(010)-oriented Ca2Fe2Ge2N surface in C2/m, no. 12, film 9.8 angstroms in thickness by r2SCAN+rVV10 → E_vac − EF 3.9 eV